Computed values

monoclinic TaTiMo2 (space group C2/m) by r2SCAN -> average of the 8 shortest interatomic distances from the Ti site 2.767 angstrom